DFT results

Formula	Space group	System	Functional	Remark	Result
ordered Hf0.8Zr0.2C	I4/mmm	-	HSEsol	-	D(E) averaged from about 0.4 eV below to about 0.4 eV above EF 0.095 states/eV per atom
Ni2HfSi2	I4/mmm	Pd-for-Si substitution, Pd doping level: 5.56%	HSE06	-	D(E) averaged from about 0.4 eV below to about 0.4 eV above EF 0.386 states/eV per atom
Sn2HfSe6	P-31m	-	HSE06+D3	-	atomic volume 27 Å³ per atom
(110)-oriented ZnCd2Se3 surface	Cmc21	8.2 Å thick film	HSE06	-	ionization potential 6.4 eV
Cu3GaOs4La2C2	I4mm	-	PET-MAD-S 1.6 (machine-learned potential)	-	formation energy -0.1 eV per atom
WNbSe4	Pmma	-	HSE06+D3(BJ)	-	D(E) averaged from about 0.4 eV below to about 0.4 eV above EF 0.331 states/eV per atom
Ag4Cu5	P-1	(001) surface, 5.8 Å film	PBEsol	doubtful	work function Φ 4.3 eV
Ni9TiSi2	P4/mmm	neutral Ni vacancy defect (site 2 of 4), 48-atom host supercell	PBEsol	-	D(E) averaged from about 0.4 eV below to about 0.4 eV above EF 0.601 states/eV per atom
huntite-type Fe3LaB4O12	-	neutral Fe vacancy defect, 40-atom host supercell	r2SCAN+rVV10	not the ground state	total magnetization of the cell 22 μ_B; highest spin magnetic moment among all atomic sites 4.125 μ_B
Cu2LuSi2	I4/mmm	neutral antisite Cu on the Si sublattice, 25-atom host supercell	PBEsol	-	D(E) averaged from about 0.4 eV below to about 0.4 eV above EF 0.283 states/eV per atom
Zr3C2Sn MAX phase	-	Sc-for-Zr substitution (3-fold site), 1 of 18 replaced	r2SCAN	-	lattice parameter along the a axis 3.371 angstrom; unit cell dimension c 20.04 angstrom; mean distance between the dopant and its 3 nearest neighbours 2.280 angstrom; volumetric strain based on volume per atom 0.022 %
Rh5Ti	Cmmm	Zr-for-Ti substitution, 1 of 6 replaced	r2SCAN	-	D(E) averaged from about 0.4 eV below to about 0.4 eV above EF 0.988 states/eV per atom
CaP2O4H4	C2/c	N-for-O substitution (2-fold site), 1 of 16 replaced	r2SCAN+D3(BJ)	-	lattice parameter along the a axis 14.90 angstrom; b 5.696 angstrom; unit cell dimension c 6.482 angstrom; mean dopant–nearest-neighbour distance 1.596 angstrom; volumetric strain based on volume per atom 0.204 %
(010)-oriented AuScBaSe3 surface	P21/m	8.1 Å thick film	r2SCAN	-	surface energy γ 0.5 J m-2
Mo3TiS8	Pmm2	neutral O at an interstitial site, 24-atom host supercell	OFR2	-	D(E) averaged from about 0.4 eV below to about 0.4 eV above EF 0.235 states/eV per atom
In3P2Sb	Cmc21	-	r2SCAN	-	directionally averaged hole effective mass (harmonic mean) 0.102 m0
TaZrSrBaO6	F-43m	-	r2SCAN	-	atomic volume 14 Å³ per atom
PdCa4O6	R-3c	K-for-Ca substitution (6-fold site), 1 of 16 replaced	SevenNet-l3i5 (machine-learned potential)	-	substitution energy E_sub 4.4 eV
Fe3Sc	R-3m	Al-for-Fe substitution (site 2 of 3), Al doping level: 2.78%	r2SCAN	-	D(E) averaged from about 0.4 eV below to about 0.4 eV above EF 0.725 states/eV per atom; spin polarization near the Fermi level -49.08 %; total magnetization of the cell 71.53 μ_B; highest spin magnetic moment among all atomic sites 2.655 μ_B
BiSn2Ga2	I4/mmm	-	PET-OMat-S (machine-learned potential)	-	elastic stiffness constant C11 44.10 GPa; elastic stiffness constant C12 48.59 GPa; elastic stiffness constant C13 33.68 GPa; elastic stiffness constant C33 60.90 GPa; elastic stiffness constant C44 2.92 GPa
Pt2IrRuLa8	P2/m	Ga-for-Pt substitution, 1 of 8 replaced	HSE06	-	D(E) averaged from about 0.4 eV below to about 0.4 eV above EF 0.752 states/eV per atom
yttrium monosulfide	-	(001)-oriented film, thickness ≈ 11 Å, Gd substituted for the outermost Y	PBEsol	-	nearest-neighbor distance averaged over all atoms 2.695 angstrom; separation of the outermost nuclei along the surface normal 8.492 angstrom; distance from a substituted site to the nearest host atom in the film 2.654 angstrom
(001)-oriented magnesium tetraboride surface	Pnma	3.7 Å thick film	HSE12s	-	computed E_gap 0.0 eV
FrCrSe2	R3m	(11-20) surface, 7.7 Å film	rMGGAC	doubtful	ionization potential 2.7 eV